1. a free-standing (101) film of 4 cation layers cut from anatase (I41/amd) TiO2, in-plane lattice relaxed, with areas as cut, bare: r²SCAN on r²SCAN+rVV10 geometries (remark: not checked against measurements; these methods wrongly put other TiO2 phases below rutile) excess energy over the rutile-type (P42/mnm) bulk crystal 156.0 meV per cation, energy of the bulk counterpart above bulk rutile (P42/mnm) -42.5 meV per cation